Simulation summary

PET-OMat-S (machine-learned potential) run on GaPdRuZr (space group I-4m2, #119) finished: shear modulus (Hill average) = 55.52 GPa, Young's modulus (Hill average) = 150.0 GPa, elastic constant C11 = 207.4 GPa, elastic constant C12 = 143.8 GPa, elastic constant C13 = 147.9 GPa, elastic constant C33 = 212.7 GPa
DFT (LDA) run on NiV (space group Cmmm, #65) finished: computed band gap = 0.00 eV